1. cubic PdIn in #221: RPBE (remark: not checked against measurements) electron-phonon mass enhancement parameter λ 0.787, transport e-ph coupling strength λ$_{tr}$ 0.888, logarithmic average phonon frequency ω$_{log}$ 7.15 meV
2. HfO$_2$(-111) (monoclinic, hydroxylated, 2.3 terminal OH nm⁻² + 2.3 bridging OH nm⁻²), intact adsorbed CF4, surface concentration Γ = 0.76 nm⁻²: r2SCAN on r2SCAN+rVV10 geometries change in the vacuum energy level from the adsorbate-free to the adsorbate-covered surface -0.16 eV
3. fcc Ir(111)/bcc Ta(110)/fcc Ir(111) trilayer with a spacer 4 atomic planes thick, written from the bottom layer up, lattice-matched with 6:5:6 surface cells, strains up to 0.9%, close-packed rows misoriented by 19° at the lower interface and 19° at the upper, upper lead a twin of the lower: r²SCAN (remark: an idealized interface) interface distance d$_{int}$ between Ta and the top Ir 2.30 Å, d$_{min}$(Ta–Ir) at the top Ta/Ir interface 2.51 Å
4. amorphous In-Ga-Zn-O (In:Ga:Zn = 1:3:2), O vacancy holding one H (charge 0; as H on metal; the missing O was bonded to 2 Ga and 1 Zn; nearest metals Zn at 1.4 Å, Ga at 1.9 Å, Ga at 2.3 Å, Zn at 3.1 Å and Zn at 3.7 Å): r²SCAN (remark: not checked against measurements; a learned potential made the glass; this form is never the stable one in HSE06) rms width of the whole ESR spectrum from In, Ga and H hyperfine coupling 53.6 mT, rms width of the whole ESR spectrum from In, Ga and H hyperfine coupling with the dominant nucleus omitted 4.1 mT, spin-density participation ratio normalised to a cell of about 170 atoms 0.044